{"compound": "interstitial H in amorphous In-Zn oxide (In:Zn = 1:2)", "system": "156-atom sample no. 4", "method": "r²SCAN + transition-state theory", "remark": "a learned potential made the glass; not checked against measurements", "proton/deuteron diffusivity ratio (100 °C)": 1.4, "proton/deuteron diffusivity ratio (200 °C)": 1.3}